Computed values

ZnBeTeSe (space group R3m) by r2SCAN+rVV10 => B0 64 GPa
cubic UOsTe (space group F-43m, #216) by r2SCAN+rVV10 => formation enthalpy -0.14 eV atom⁻¹
Li3Ti4Ir4CuSi4 (space group P-43m) by DFT-r2SCAN => D_calc 9.06 g cm⁻³, ΔE vs. competing phases 53 meV atom⁻¹, crystal binding energy relative to isolated atoms 5.49 eV atom⁻¹
orthorhombic NaCa2Ga2N2F (space group Cmcm, #63) by DFT-r2SCAN => formation enthalpy -1.21 eV atom⁻¹
cubic Li3MgHf12N16 (space group Im-3m, #229) by DFT-r2SCAN => formation enthalpy -1.81 eV atom⁻¹
tetragonal HfSn2O4 (space group P4_2/mbc, #135) by DFT-r2SCAN => formation enthalpy -2.37 eV atom⁻¹
trigonal K2OsF6 (space group P-3m1, #164) by r2SCAN+rVV10 => formation enthalpy -2.54 eV atom⁻¹
tetragonal ZrNi2B2C (space group P4/nmm, #129) by DFT-r2SCAN (remark: the magnetic order is undecided) => maximum local magnetic moment 0.27 μ_B, saturation magnetic polarisation Js 0.00 T, abs(P(EF)) 0.00 %, energetic preference for ferromagnetism over the lowest-lying alternative ordering -1.2 meV per magnetic atom
tetragonal carbon dioxide (space group P4_2/mnm, #136) by DFT-HSE06 => computed smallest valence-to-conduction band separation at the same k-point 8.80 eV
orthorhombic MnGe2O5 (space group Pnma, #62) by DFT-HSE06 => computed smallest valence-to-conduction band separation at the same k-point 2.43 eV, D_calc 4.48 g cm⁻³, ΔE vs. competing phases 55 meV atom⁻¹
tetragonal TiIn3 (space group I4/mmm, #139) by DFT-r2SCAN => root mean square Fermi velocity 5.34 10⁵ m/s, a-axis plasma energy ħω_p 4.11 eV, ωp,b 4.11 eV, plasma frequency along the c axis 3.71 eV
Sc5Pt2Au3Sn3Bi2 (space group Imm2), temperature: 300, bands: hse06, carriers: holes, doping: 19 by AMSET without the carriers' screening of phonons (r2SCAN's bands fitted to HSE06's, with spin-orbit coupling) => hole mobility at 300 K (AMSET) 634 cm² V⁻¹ s⁻¹, AMSET-calculated p-type mobility at 300 K along the axis with the second-highest mobility 623 cm² V⁻¹ s⁻¹, polar optical phonon (POP) fraction of intrinsic hole scattering at 300 K 91 %, polar optical phonon scattering rate of holes in the pure crystal at 300 K 6.6 per ps, hole mobility at p = 10¹⁹ cm⁻³ and 300 K (AMSET) 300 cm² V⁻¹ s⁻¹, p-type conductivity at p = 10¹⁹ cm⁻³ and 300 K (AMSET) 481 S/cm
NdCr(BO3)2 (space group R-3) by DFT-r2SCAN => rigidity modulus 64 GPa, elastic modulus (E) 170 GPa
cubic Tl4Al3Si3O12F (space group P-43n, #218) by DFT-r2SCAN => D_calc 5.00 g cm⁻³, ΔE vs. competing phases 18 meV atom⁻¹, crystal binding energy relative to isolated atoms 5.58 eV atom⁻¹
triclinic ordered Mg0.25Hg0.75As4 (space group P-1, #2), temperature: 600, carriers: electrons, doping: 19 by DFT-r2SCAN => P-wave modulus M as provided to AMSET 63 GPa
(100)-oriented monoclinic LiCr2Te4 surface (space group C2/m, #12) by DFT-r2SCAN => E_surf 0.22 J/m^2